Computed values

Calculations on Fe5 In1 S8 [C2/m, #12] with MACE-MPA-0 (machine-learned potential) yield an atomic volume of 15.6 Å³ per atom.

With MACE-MPA-0 (machine-learned potential), we obtain for B4 Fe1 Pd3 [Pmm2, #25] an atomic volume of 9.9 Å³ per atom.

With PET-MAD-S 1.6 (machine-learned potential), we obtain for Cl5 Nb1 S1 Tl2 [I4mm, #107] (remark: without LO-TO splitting) an ω_max(Γ) of 471 cm-1.

Calculations on C1 Te2 [P42/mnm, #136] with rev-vdW-DF2 yield a directional harmonic mean hole mass ⟨1/m_h*⟩⁻¹ of 0.477 m_0.